Relaxed structures from a DFT study of an In vacancy near the interface of pseudomorphic In0.5Ga0.5As on InP(001)

They can include metastable forms and reference structures, such as a clean host or a free molecule. Learned potentials proposed many of the starting structures, and made any amorphous part.

A periodic cell (As56Ga24In71P40, charge +2, net moment 1 μB), relaxed in r2SCAN:
191
Lattice="11.8138 0 0 0 11.8138 0 0 0 35.5036" pbc="T T T"
As 4.363 1.568 0.771
As 10.271 1.56 0.776
As 1.524 4.33 0.772
As 7.428 4.33 0.773
As 4.364 7.471 0.775
As 10.27 7.474 0.771
As 1.521 10.238 0.776
As 7.431 10.236 0.772
Ga 2.942 2.947 2.239
Ga 8.845 2.942 2.235
In 5.891 5.896 2.204
In 11.802 5.902 2.194
Ga 2.938 8.851 2.238
Ga 8.847 8.851 2.238
In 5.892 11.805 2.193
In 11.799 11.803 2.21
As 7.487 1.449 3.692
As 1.59 1.454 3.697
As 4.285 4.443 3.702
As 10.198 4.44 3.681
As 1.586 7.355 3.695
As 7.494 7.357 3.694
As 10.194 10.34 3.704
As 4.289 10.352 3.688
In 5.882 2.937 5.134
In 11.805 2.962 5.127
Ga 8.843 5.885 5.148
In 5.881 8.849 5.123
In 11.794 8.837 5.141
Ga 2.93 5.9 5.171
Ga 2.937 11.802 5.16
Ga 8.836 11.805 5.156
As 4.277 1.481 6.638
As 10.209 1.478 6.604
As 1.564 4.429 6.648
As 7.474 4.418 6.617
As 10.221 7.328 6.627
As 4.295 7.385 6.628
As 1.572 10.322 6.62
As 7.463 10.327 6.623
Ga 8.878 2.973 8.041
Ga 8.824 8.802 8.011
In 0.015 0.038 8.055
Ga 2.909 2.954 8.105
In 5.883 5.896 8.074
Ga 2.93 8.855 8.076
In 5.85 11.794 8.082
In 11.798 5.874 8.157
As 7.478 1.519 9.532
As 7.478 7.384 9.542
As 10.246 10.275 9.461
As 1.519 1.508 9.612
As 4.292 4.427 9.559
As 10.203 4.355 9.622
As 1.576 7.413 9.591
As 4.257 10.33 9.589
Ga 8.584 11.519 10.665
Ga 2.895 0.029 11.011
In 5.855 2.941 11.038
Ga 2.922 5.891 11.013
Ga 8.864 5.923 10.971
In 5.873 8.839 11.012
In 11.791 8.883 11.065
In 11.635 2.767 11.234
As 7.455 4.488 12.447
As 4.281 1.458 12.486
As 1.539 4.4 12.456
As 4.269 7.394 12.492
As 10.227 7.354 12.476
As 7.495 10.353 12.487
As 1.524 10.416 12.597
As 11.804 0.14 13.829
Ga 2.915 2.958 13.895
Ga 8.941 8.894 13.891
In 5.895 0.034 13.955
In 0.049 5.93 13.952
In 5.878 5.965 14
Ga 2.956 8.875 13.992
Ga 8.634 3.297 14.181
As 1.549 1.384 15.341
As 10.398 10.411 15.308
As 7.55 1.505 15.382
As 4.303 4.374 15.404
As 1.628 7.4 15.434
As 7.558 7.464 15.399
As 4.359 10.304 15.418
As 10.278 4.477 15.466
Ga 8.967 0.036 16.819
Ga 2.972 11.758 16.846
In 0.007 2.897 16.911
In 5.922 2.965 16.93
Ga 2.984 5.89 16.859
Ga 8.874 5.976 16.89
In 0.067 8.886 16.918
In 5.947 8.86 16.942
As 4.365 1.371 18.299
As 1.558 4.497 18.299
As 7.469 4.55 18.323
As 4.389 7.281 18.329
As 10.305 7.342 18.33
As 7.521 10.463 18.28
As 10.292 1.386 18.364
As 1.574 10.44 18.362
In 5.942 0.003 19.912
In 2.975 2.952 19.901
In 8.867 2.977 19.916
In 0.024 5.903 19.922
In 2.987 8.85 19.918
In 8.881 8.891 19.913
In 0.027 0.004 19.976
In 5.924 5.913 19.959
P 1.498 1.507 21.397
P 7.386 1.503 21.379
P 4.454 4.407 21.387
P 10.367 4.423 21.382
P 1.487 7.395 21.38
P 7.399 7.419 21.383
P 4.477 10.322 21.373
P 10.366 10.324 21.406
In 8.871 0.01 22.866
In 0.017 2.962 22.902
In 5.919 2.952 22.903
In 2.968 5.904 22.864
In 8.879 5.916 22.861
In 0.021 8.852 22.903
In 5.927 8.865 22.903
In 2.984 11.811 22.858
P 4.44 1.47 24.349
P 10.345 1.478 24.343
P 1.497 4.441 24.349
P 7.404 4.442 24.338
P 4.439 7.379 24.34
P 10.347 7.378 24.349
P 1.504 10.344 24.337
P 7.404 10.35 24.348
In 5.919 0 25.838
In 2.964 2.952 25.835
In 8.87 2.958 25.832
In 0.011 5.907 25.837
In 5.918 5.907 25.829
In 2.967 8.859 25.832
In 8.873 8.862 25.835
In 0.014 11.812 25.824
P 1.483 1.474 27.299
P 7.393 1.479 27.3
P 4.442 4.431 27.299
P 10.347 4.431 27.302
P 1.486 7.385 27.301
P 7.391 7.384 27.299
P 4.441 10.337 27.301
P 10.351 10.34 27.298
In 0.005 2.95 28.782
In 5.912 2.952 28.783
In 2.96 5.904 28.784
In 8.865 5.905 28.784
In 0.006 8.859 28.783
In 5.913 8.857 28.783
In 2.958 11.811 28.784
In 8.868 11.812 28.782
P 4.428 1.483 30.256
P 10.335 1.483 30.256
P 1.485 4.42 30.255
P 7.393 4.421 30.256
P 4.428 7.39 30.256
P 10.335 7.39 30.256
P 1.486 10.327 30.257
P 7.393 10.328 30.254
In 0 5.901 31.713
In 5.906 5.902 31.712
In 0 11.809 31.712
In 5.907 11.808 31.712
In 2.952 2.949 31.754
In 8.86 2.949 31.754
In 2.953 8.855 31.754
In 8.86 8.856 31.753
P 1.467 1.449 33.214
P 7.375 1.449 33.213
P 10.341 4.449 33.215
P 4.433 4.45 33.212
P 1.468 7.356 33.214
P 7.374 7.356 33.213
P 4.434 10.357 33.215
P 10.341 10.357 33.212
In 5.9 2.947 34.659
In 11.807 2.944 34.664
In 2.947 5.9 34.714
In 8.852 5.9 34.714
In 5.899 8.851 34.662
In 11.807 8.855 34.66
In 2.945 11.807 34.715
In 8.854 11.805 34.713

A periodic cell (As56Ga24In71P40, charge +2, net moment 1 μB), relaxed in r2SCAN:
191
Lattice="11.8138 0 0 0 11.8138 0 0 0 35.5036" pbc="T T T"
As 4.356 1.575 0.775
As 10.267 1.569 0.777
As 1.519 4.338 0.772
As 7.424 4.337 0.775
As 4.358 7.479 0.776
As 10.264 7.48 0.774
As 1.513 10.247 0.777
As 7.425 10.242 0.773
In 5.887 -0.001 2.197
Ga 2.935 2.958 2.243
Ga 8.842 2.951 2.239
In 5.888 5.906 2.206
In 11.795 5.905 2.199
Ga 2.933 8.863 2.239
Ga 8.839 8.859 2.243
In 11.792 11.812 2.215
As 1.579 1.468 3.7
As 7.484 1.458 3.69
As 4.282 4.455 3.703
As 10.189 4.452 3.69
As 1.577 7.368 3.69
As 7.485 7.367 3.7
As 4.28 10.363 3.691
As 10.181 10.355 3.705
In 5.886 2.952 5.131
In 11.787 2.964 5.137
In 5.876 8.866 5.129
In 11.783 8.851 5.134
Ga 2.933 0.011 5.161
Ga 8.821 0 5.169
Ga 2.925 5.919 5.165
Ga 8.838 5.904 5.162
As 4.3 1.487 6.634
As 10.187 1.487 6.619
As 1.557 4.447 6.633
As 7.471 4.426 6.626
As 4.285 7.403 6.631
As 10.197 7.374 6.634
As 1.557 10.344 6.608
As 7.444 10.341 6.639
In 5.864 0.006 8.125
In 11.776 0.003 8.063
Ga 2.935 2.977 8.059
Ga 8.83 2.953 8.076
In 5.881 5.915 8.071
In 11.781 5.908 8.12
Ga 8.814 8.849 8.056
Ga 2.917 8.89 8.063
As 1.562 1.495 9.522
As 10.176 10.327 9.52
As 7.49 1.482 9.591
As 4.285 4.445 9.555
As 10.191 4.394 9.585
As 1.557 7.446 9.562
As 7.466 7.386 9.555
As 4.229 10.355 9.601
Ga 2.844 0.042 11.028
In 11.803 2.907 11.03
In 5.876 2.969 11.018
Ga 8.82 5.891 10.993
Ga 2.943 5.973 10.965
In 5.859 8.864 11.001
In 11.734 8.884 11.023
Ga 8.835 11.758 11.001
As 1.529 4.518 12.428
As 10.268 1.345 12.541
As 4.263 1.459 12.517
As 7.489 4.42 12.491
As 4.263 7.42 12.497
As 10.19 7.351 12.463
As 7.436 10.354 12.475
As 1.402 10.451 12.577
Ga 3.168 3.279 13.68
Ga 8.845 8.871 13.848
Ga 8.892 2.952 13.933
Ga 2.862 8.897 13.946
In 5.919 0.042 14.002
In 11.772 5.933 13.994
In 5.928 5.967 13.951
As 11.807 0.128 14.104
As 10.268 10.368 15.276
As 7.545 1.509 15.413
As 4.339 4.44 15.44
As 10.257 4.356 15.422
As 1.595 7.4 15.419
As 7.555 7.434 15.405
As 4.3 10.315 15.396
In 0.162 2.783 16.71
Ga 8.919 0.019 16.833
Ga 8.888 5.888 16.845
In 5.954 2.947 16.9
Ga 2.949 5.919 16.874
In 5.935 8.845 16.918
In 0.005 8.879 16.861
Ga 3.198 11.528 17.169
As 10.355 1.385 18.275
As 1.548 4.455 18.256
As 7.465 4.532 18.327
As 4.386 7.281 18.331
As 10.287 7.303 18.295
As 7.495 10.434 18.292
As 4.401 1.412 18.359
As 1.504 10.383 18.399
In 2.939 2.971 19.927
In 8.91 2.952 19.863
In 0.016 5.876 19.884
In 8.875 8.853 19.898
In 11.8 0.026 19.987
In 5.925 5.901 19.957
In 2.981 8.807 19.951
In 5.974 11.799 19.957
P 1.487 1.495 21.407
P 7.428 1.504 21.375
P 4.457 4.4 21.392
P 10.368 4.407 21.366
P 1.47 7.354 21.382
P 7.395 7.402 21.386
P 4.466 10.312 21.377
P 10.354 10.3 21.394
In 5.934 2.941 22.895
In 0.009 2.957 22.906
In 2.968 5.887 22.876
In 8.88 5.897 22.854
In 0.014 8.837 22.896
In 5.925 8.852 22.905
In 2.978 11.802 22.867
In 8.878 11.804 22.872
P 4.446 1.462 24.341
P 10.345 1.467 24.346
P 7.407 4.431 24.338
P 4.436 7.37 24.343
P 10.343 7.364 24.344
P 1.497 10.329 24.334
P 7.4 10.339 24.348
P 1.492 4.428 24.355
In 2.967 2.941 25.836
In 8.869 2.947 25.837
In 0.008 5.9 25.841
In 5.919 5.898 25.831
In 2.963 8.851 25.835
In 8.871 8.851 25.835
In 0.013 11.803 25.828
In 5.917 11.806 25.84
P 1.484 1.466 27.298
P 7.389 1.472 27.302
P 4.44 4.425 27.298
P 10.344 4.424 27.303
P 1.482 7.379 27.302
P 7.389 7.377 27.299
P 4.437 10.331 27.301
P 10.347 10.332 27.297
In 0.005 2.944 28.783
In 5.911 2.947 28.787
In 2.958 5.899 28.786
In 8.864 5.9 28.788
In 0.004 8.854 28.786
In 5.911 8.852 28.785
In 2.958 11.806 28.788
In 8.866 11.807 28.785
P 4.425 1.48 30.257
P 10.333 1.48 30.256
P 1.483 4.417 30.255
P 7.39 4.418 30.258
P 4.425 7.387 30.256
P 10.332 7.388 30.257
P 1.483 10.324 30.258
P 7.39 10.325 30.255
In 5.905 5.902 31.716
In 11.812 5.901 31.716
In 5.905 11.808 31.716
In 11.812 11.808 31.716
In 2.951 2.949 31.757
In 8.859 2.948 31.757
In 2.951 8.855 31.758
In 8.858 8.855 31.756
P 1.464 1.452 33.214
P 7.371 1.451 33.215
P 4.43 4.453 33.214
P 10.337 4.451 33.216
P 1.463 7.359 33.215
P 7.37 7.358 33.214
P 4.429 10.36 33.216
P 10.336 10.359 33.214
In 11.804 2.948 34.665
In 5.897 2.951 34.664
In 2.945 5.905 34.717
In 8.85 5.904 34.718
In 5.896 8.856 34.664
In 11.803 8.858 34.665
In 2.942 11.812 34.719
In 8.851 11.81 34.718

A periodic cell (As56Ga24In71P40, net moment 1 μB), relaxed in r2SCAN:
191
Lattice="11.8138 0 0 0 11.8138 0 0 0 35.5036" pbc="T T T"
As 4.399 1.567 0.783
As 10.311 1.57 0.789
As 1.559 4.336 0.783
As 7.468 4.341 0.791
As 4.407 7.476 0.786
As 10.31 7.476 0.782
As 7.467 10.243 0.783
As 1.568 10.251 0.797
In 0.038 0.011 2.243
In 5.939 0.002 2.228
In 0.034 5.91 2.228
In 5.946 5.918 2.24
Ga 2.985 2.954 2.262
Ga 8.898 2.958 2.269
Ga 3.004 8.867 2.272
Ga 8.9 8.865 2.262
As 1.646 1.469 3.731
As 7.548 1.454 3.71
As 4.343 4.444 3.708
As 10.257 4.449 3.723
As 1.642 7.374 3.703
As 7.563 7.372 3.723
As 4.372 10.346 3.735
As 10.253 10.352 3.717
Ga 8.905 0.003 5.199
In 0.054 2.974 5.196
In 5.954 2.955 5.161
Ga 3 5.918 5.177
Ga 8.919 5.918 5.211
In 0.052 8.863 5.175
In 6.007 8.881 5.212
Ga 3.002 11.804 5.199
As 4.383 1.466 6.646
As 10.267 1.477 6.649
As 7.55 4.424 6.645
As 4.384 7.379 6.625
As 1.63 4.485 6.664
As 10.293 7.39 6.68
As 1.634 10.337 6.653
As 7.624 10.333 6.723
In 5.984 0.006 8.142
Ga 3.009 2.972 8.06
Ga 8.911 2.956 8.115
In 5.975 5.915 8.113
Ga 3.008 8.826 8.081
In 0.006 11.789 8.134
In 0.059 5.953 8.205
Ga 9.04 8.881 8.233
As 1.616 1.513 9.501
As 4.383 4.395 9.541
As 4.347 10.314 9.537
As 7.606 1.46 9.62
As 10.257 4.416 9.61
As 7.571 7.398 9.58
As 1.647 7.476 9.64
As 10.508 10.259 9.806
Ga 3.011 5.895 10.943
Ga 2.824 11.71 10.936
In 0.057 2.927 11.048
In 5.928 2.907 11.046
In 5.933 8.851 11.02
Ga 8.974 11.746 11.049
Ga 8.957 5.975 11.058
In 0.734 9.209 11.538
As 4.232 1.396 12.411
As 4.331 7.339 12.447
As 10.404 7.537 12.386
As 1.589 4.492 12.46
As 7.532 4.452 12.465
As 7.493 10.367 12.484
As 10.274 1.45 12.608
Ga 2.673 8.744 13.666
Ga 2.885 2.913 13.823
Ga 8.919 8.869 13.829
In 11.732 5.916 13.937
As 11.784 11.745 13.858
In 5.815 11.786 13.939
Ga 8.808 2.969 13.972
In 5.901 5.882 13.962
As 4.092 10.237 15.206
As 1.395 1.446 15.298
As 10.229 10.455 15.342
As 7.413 1.502 15.382
As 4.236 4.36 15.365
As 10.147 4.433 15.412
As 1.543 7.367 15.393
As 7.502 7.466 15.355
Ga 2.84 11.747 16.72
Ga 8.789 0.054 16.82
Ga 2.907 5.876 16.81
Ga 8.794 5.948 16.822
In 5.774 8.873 16.767
In 11.796 8.894 16.838
In 5.836 2.956 16.895
In 11.712 2.953 16.888
As 4.252 1.346 18.23
As 7.356 10.423 18.227
As 10.202 1.383 18.332
As 1.486 4.502 18.291
As 7.392 4.541 18.298
As 4.319 7.282 18.273
As 10.226 7.334 18.273
As 1.491 10.436 18.311
In 8.78 8.877 19.832
In 5.833 -0.001 19.855
In 2.898 2.928 19.851
In 8.796 2.974 19.877
In 5.855 5.917 19.905
In 11.761 5.922 19.878
In 2.915 8.851 19.853
In 11.76 11.811 19.919
P 7.305 1.49 21.339
P 4.385 4.398 21.345
P 4.397 10.314 21.35
P 1.422 1.492 21.371
P 10.303 4.425 21.355
P 1.425 7.4 21.351
P 7.331 7.412 21.358
P 10.277 10.31 21.352
In 8.805 0.007 22.816
In 2.912 5.902 22.818
In 8.821 5.917 22.826
In 2.917 11.809 22.826
In 5.86 2.954 22.859
In 11.772 2.965 22.864
In 5.868 8.868 22.865
In 11.766 8.859 22.854
P 4.389 1.466 24.323
P 10.29 1.471 24.312
P 1.448 4.437 24.325
P 7.353 4.436 24.314
P 4.389 7.372 24.315
P 10.298 7.377 24.325
P 1.443 10.338 24.316
P 7.354 10.346 24.325
In 5.879 0.005 25.81
In 11.783 0.005 25.798
In 2.925 2.955 25.808
In 8.831 2.958 25.804
In 5.879 5.91 25.803
In 11.787 5.911 25.809
In 2.924 8.86 25.803
In 8.833 8.867 25.809
P 1.451 1.474 27.283
P 7.362 1.477 27.286
P 4.411 4.43 27.284
P 10.316 4.429 27.284
P 1.455 7.383 27.287
P 7.361 7.383 27.284
P 4.409 10.334 27.283
P 10.319 10.34 27.284
In 2.939 0.004 28.77
In 8.848 0.006 28.772
In 5.894 2.959 28.771
In 11.8 2.958 28.77
In 2.941 5.911 28.772
In 8.847 5.912 28.771
In 5.894 8.865 28.77
In 11.801 8.867 28.77
P 4.418 1.484 30.248
P 1.476 4.423 30.25
P 7.384 4.423 30.249
P 4.42 7.391 30.249
P 10.327 7.392 30.249
P 1.477 10.329 30.25
P 7.385 10.329 30.25
P 10.326 1.485 30.25
In 0.002 0.005 31.715
In 5.91 0.007 31.715
In 0.004 5.914 31.717
In 5.91 5.912 31.715
In 2.957 2.959 31.755
In 8.862 2.959 31.756
In 2.957 8.865 31.755
In 8.866 8.867 31.757
P 1.48 1.455 33.214
P 7.387 1.456 33.218
P 4.447 4.454 33.217
P 10.352 4.455 33.215
P 1.482 7.364 33.219
P 7.388 7.361 33.214
P 4.446 10.361 33.214
P 10.357 10.361 33.22
In 2.97 0.006 34.727
In 8.88 0.007 34.732
In 0.017 2.96 34.677
In 5.926 2.963 34.682
In 2.973 5.913 34.731
In 8.878 5.913 34.729
In 0.025 8.872 34.686
In 5.927 8.867 34.675

A periodic cell (As56Ga24In71P40, net moment 1 μB), relaxed in r2SCAN:
191
Lattice="11.8138 0 0 0 11.8138 0 0 0 35.5036" pbc="T T T"
As 4.347 1.581 0.783
As 10.246 1.572 0.796
As 1.504 4.348 0.782
As 7.407 4.347 0.785
As 4.345 7.483 0.79
As 10.255 7.488 0.782
As 1.503 10.254 0.788
As 7.415 10.256 0.782
In 5.875 0.008 2.227
In 11.776 -0.001 2.242
In 5.868 5.906 2.239
In 11.78 5.914 2.228
Ga 2.915 2.959 2.262
Ga 8.81 2.956 2.271
Ga 2.916 8.866 2.269
Ga 8.829 8.87 2.261
As 1.562 1.472 3.716
As 7.443 1.477 3.734
As 10.173 4.449 3.702
As 4.252 4.452 3.723
As 1.558 7.374 3.722
As 7.472 7.379 3.707
As 4.266 10.369 3.71
As 10.169 10.355 3.73
Ga 2.91 0.008 5.199
Ga 8.814 0.02 5.198
In 5.809 2.944 5.211
In 11.765 2.962 5.174
Ga 2.897 5.907 5.211
Ga 8.816 5.905 5.176
In 5.863 8.869 5.16
In 11.763 8.852 5.195
As 7.433 4.445 6.624
As 4.267 7.4 6.644
As 1.55 10.348 6.649
As 7.434 10.358 6.645
As 4.193 1.492 6.722
As 10.184 1.487 6.652
As 1.524 4.434 6.679
As 10.186 7.34 6.661
In 5.833 0.006 8.141
In 11.811 0.036 8.134
Ga 8.811 2.997 8.08
In 5.843 5.909 8.112
Ga 2.907 8.87 8.114
Ga 8.808 8.852 8.058
Ga 2.778 2.943 8.232
In 11.759 5.874 8.202
As 7.473 1.51 9.538
As 7.435 7.429 9.54
As 10.202 10.31 9.5
As 4.248 4.426 9.579
As 10.171 4.351 9.636
As 1.562 7.409 9.609
As 4.212 10.365 9.619
As 1.309 1.566 9.806
Ga 8.989 0.107 10.936
Ga 8.807 5.93 10.942
Ga 2.844 0.079 11.048
In 5.886 2.974 11.019
In 5.888 8.916 11.044
In 11.761 8.896 11.047
Ga 2.864 5.853 11.057
In 11.095 2.635 11.541
As 1.421 4.294 12.388
As 7.489 4.485 12.446
As 7.583 10.424 12.412
As 4.325 1.458 12.483
As 10.23 7.332 12.46
As 4.287 7.374 12.466
As 1.544 10.375 12.608
Ga 9.151 3.08 13.661
Ga 2.901 2.955 13.83
Ga 8.932 8.909 13.823
In 6.003 0.038 13.939
As 0.033 0.08 13.857
In 0.086 5.91 13.94
In 5.918 5.942 13.96
Ga 3.009 8.857 13.971
As 7.729 1.586 15.203
As 1.589 1.369 15.341
As 10.423 10.377 15.297
As 4.317 4.358 15.355
As 10.276 4.456 15.393
As 1.672 7.393 15.413
As 7.582 7.463 15.365
As 4.405 10.322 15.383
Ga 8.978 0.075 16.718
In 0.022 2.929 16.839
In 6.045 2.949 16.765
Ga 3.023 5.875 16.822
Ga 8.911 5.946 16.81
Ga 3.029 11.77 16.821
In 0.105 8.87 16.888
In 5.981 8.867 16.895
As 4.461 1.401 18.226
As 7.564 10.478 18.229
As 10.325 1.388 18.31
As 1.59 4.49 18.272
As 7.497 4.542 18.273
As 4.423 7.284 18.299
As 10.33 7.322 18.291
As 1.613 10.442 18.332
In 3.035 2.945 19.832
In 0.054 0.012 19.919
In 5.981 0.009 19.855
In 8.899 2.972 19.853
In 0.053 5.9 19.878
In 5.959 5.905 19.905
In 3.017 8.849 19.878
In 8.917 8.895 19.85
P 7.418 1.507 21.35
P 7.429 7.424 21.344
P 4.509 10.332 21.339
P 1.538 1.512 21.352
P 4.484 4.41 21.358
P 10.389 4.421 21.351
P 1.512 7.397 21.355
P 10.393 10.33 21.37
In 3.009 0.001 22.815
In 8.897 0.013 22.826
In 2.993 5.904 22.826
In 8.902 5.919 22.818
In 0.048 2.962 22.853
In 5.947 2.953 22.864
In 0.042 8.857 22.863
In 5.954 8.867 22.858
P 4.46 1.476 24.324
P 10.37 1.484 24.315
P 1.516 4.445 24.325
P 7.425 4.449 24.314
P 4.46 7.386 24.314
P 10.365 7.384 24.324
P 1.524 10.351 24.312
P 7.425 10.355 24.323
In 0.031 0.003 25.797
In 5.935 0.003 25.81
In 2.98 2.955 25.808
In 8.889 2.962 25.802
In 0.026 5.91 25.809
In 5.934 5.912 25.803
In 2.983 8.863 25.804
In 8.888 8.866 25.808
P 1.494 1.483 27.284
P 7.404 1.488 27.282
P 4.452 4.44 27.283
P 10.357 4.44 27.286
P 1.496 7.393 27.284
P 7.401 7.392 27.283
P 4.451 10.345 27.285
P 10.362 10.348 27.282
In 2.965 0.003 28.771
In 8.874 0.005 28.769
In 0.012 2.956 28.769
In 5.919 2.958 28.769
In 2.966 5.91 28.771
In 8.871 5.912 28.771
In 0.013 8.865 28.77
In 5.919 8.864 28.77
P 4.428 1.493 30.249
P 10.336 1.494 30.249
P 1.486 4.43 30.248
P 7.393 4.432 30.248
P 4.429 7.4 30.249
P 10.336 7.4 30.249
P 1.487 10.338 30.25
P 7.394 10.339 30.247
In 5.903 0.003 31.714
In 11.811 0.004 31.714
In 5.904 5.911 31.714
In 11.81 5.909 31.716
In 2.948 2.957 31.756
In 8.857 2.958 31.754
In 2.951 8.864 31.755
In 8.856 8.864 31.754
P 1.456 1.462 33.219
P 7.367 1.463 33.214
P 4.425 4.463 33.214
P 10.331 4.46 33.218
P 1.46 7.369 33.215
P 7.366 7.37 33.216
P 4.425 10.368 33.218
P 10.333 10.369 33.214
In 2.934 0.003 34.731
In 8.843 0.004 34.726
In 5.887 2.957 34.675
In 11.788 2.953 34.685
In 2.935 5.911 34.728
In 8.84 5.911 34.731
In 5.887 8.862 34.681
In 11.796 8.865 34.676

A periodic cell (As56Ga24In71P40, charge -1, net moment 2 μB), relaxed in r2SCAN:
191
Lattice="11.8138 0 0 0 11.8138 0 0 0 35.5036" pbc="T T T"
As 4.377 1.571 0.781
As 10.286 1.568 0.785
As 1.537 4.338 0.781
As 7.442 4.339 0.783
As 4.379 7.476 0.783
As 10.284 7.477 0.781
As 1.535 10.248 0.785
As 7.443 10.245 0.781
In 0.003 0 2.24
In 5.91 0 2.229
In 0.003 5.907 2.228
In 5.91 5.907 2.235
Ga 2.957 2.954 2.264
Ga 8.864 2.954 2.263
Ga 2.957 8.861 2.263
Ga 8.864 8.861 2.264
As 1.606 1.468 3.719
As 7.512 1.46 3.711
As 4.307 4.446 3.717
As 10.215 4.448 3.71
As 1.605 7.367 3.71
As 7.512 7.37 3.716
As 10.214 10.348 3.719
As 4.308 10.356 3.711
Ga 2.956 0 5.201
Ga 8.864 0.002 5.201
In 5.91 2.95 5.177
In 0.003 2.965 5.183
Ga 2.953 5.909 5.201
Ga 8.867 5.907 5.201
In 0.002 8.851 5.183
In 5.909 8.866 5.177
As 10.233 1.476 6.649
As 7.503 4.427 6.65
As 1.585 10.34 6.649
As 4.32 1.477 6.657
As 1.585 4.448 6.667
As 4.315 7.389 6.65
As 10.233 7.369 6.667
As 7.5 10.339 6.656
In 0.002 0.001 8.147
In 5.91 0.001 8.149
Ga 2.945 2.954 8.123
Ga 8.873 2.952 8.122
In 5.909 5.908 8.125
Ga 2.945 8.865 8.121
Ga 8.873 8.862 8.123
In 0.002 5.909 8.191
As 1.599 1.483 9.596
As 7.519 1.489 9.59
As 4.306 4.433 9.575
As 10.235 4.378 9.629
As 1.583 7.44 9.63
As 7.511 7.384 9.575
As 4.299 10.328 9.59
As 10.218 10.335 9.597
Ga 2.935 5.904 11.05
Ga 8.882 5.913 11.049
Ga 2.944 0.001 11.084
Ga 8.874 0.004 11.085
In 5.914 2.965 11.051
In 5.903 8.852 11.051
In 11.8 2.859 11.162
In 0.016 8.958 11.162
As 4.333 1.483 12.495
As 1.598 4.423 12.514
As 7.51 4.443 12.498
As 4.306 7.374 12.498
As 10.22 7.394 12.514
As 7.485 10.334 12.495
As 1.548 10.502 12.65
As 10.27 1.316 12.651
Ga 8.873 2.914 13.938
Ga 2.944 8.903 13.938
In 5.909 0.002 13.978
Ga 2.909 2.883 13.99
In 0.002 5.908 13.978
In 5.908 5.908 14.001
Ga 8.909 8.933 13.99
As 1.457 1.256 15.117
As 10.361 10.558 15.118
As 7.491 1.514 15.427
As 4.288 4.398 15.405
As 10.226 4.378 15.406
As 1.592 7.438 15.407
As 7.529 7.417 15.404
As 4.328 10.303 15.426
Ga 2.896 0.053 16.727
In 0.06 2.805 16.748
Ga 8.922 11.76 16.728
Ga 2.934 5.906 16.826
Ga 8.885 5.909 16.826
In 11.758 9.008 16.75
In 5.893 2.967 16.913
In 5.925 8.849 16.912
As 1.514 4.466 18.243
As 10.304 7.347 18.245
As 4.337 1.37 18.286
As 10.275 1.363 18.269
As 7.461 4.539 18.315
As 4.358 7.276 18.315
As 7.48 10.445 18.287
As 1.544 10.452 18.269
In 8.883 2.942 19.836
In 2.947 2.954 19.844
In 0.003 5.906 19.836
In 2.936 8.871 19.837
In 8.872 8.86 19.844
In 0.003 0.001 19.881
In 5.908 0 19.873
In 5.91 5.907 19.916
P 7.382 1.497 21.349
P 10.353 4.421 21.34
P 1.466 7.392 21.34
P 4.437 10.316 21.349
P 1.468 1.499 21.361
P 4.434 4.402 21.365
P 7.386 7.412 21.365
P 10.352 10.315 21.361
In 2.956 0.001 22.811
In 0.002 2.963 22.847
In 2.951 5.909 22.812
In 8.868 5.905 22.812
In 0.004 8.85 22.847
In 8.863 11.812 22.81
In 5.913 2.947 22.852
In 5.906 8.866 22.853
P 4.428 1.467 24.322
P 10.333 1.474 24.315
P 1.484 4.44 24.323
P 7.394 4.437 24.319
P 4.426 7.377 24.319
P 10.335 7.374 24.323
P 1.486 10.339 24.316
P 7.391 10.347 24.322
In 0.003 0 25.79
In 5.91 0 25.801
In 2.957 2.954 25.797
In 8.864 2.953 25.798
In 0.003 5.907 25.802
In 5.91 5.907 25.795
In 2.956 8.861 25.798
In 8.863 8.86 25.797
P 1.477 1.475 27.281
P 7.385 1.477 27.285
P 4.435 4.431 27.283
P 10.341 4.43 27.286
P 1.479 7.385 27.286
P 7.384 7.383 27.283
P 4.434 10.337 27.285
P 10.342 10.339 27.281
In 2.955 0.001 28.764
In 8.864 0 28.764
In 0.004 2.952 28.763
In 5.91 2.955 28.764
In 2.957 5.907 28.765
In 8.863 5.907 28.765
In 0.002 8.862 28.763
In 5.91 8.86 28.764
P 4.427 1.485 30.247
P 10.335 1.484 30.248
P 1.485 4.422 30.247
P 7.392 4.423 30.248
P 4.428 7.392 30.248
P 10.335 7.392 30.247
P 1.485 10.33 30.248
P 7.393 10.33 30.248
In 0.003 0.001 31.71
In 5.91 0.001 31.71
In 0.003 5.907 31.71
In 5.91 5.907 31.71
In 2.956 2.954 31.75
In 8.864 2.954 31.75
In 2.956 8.861 31.75
In 8.864 8.861 31.75
P 1.474 1.454 33.213
P 7.381 1.454 33.214
P 4.44 4.454 33.213
P 10.347 4.453 33.214
P 1.474 7.362 33.214
P 7.381 7.361 33.213
P 4.439 10.361 33.214
P 10.347 10.361 33.214
In 2.956 0.001 34.727
In 8.865 0.001 34.727
In 0.003 2.952 34.676
In 5.91 2.955 34.675
In 2.958 5.908 34.727
In 8.864 5.907 34.726
In 0.004 8.863 34.676
In 5.91 8.86 34.675
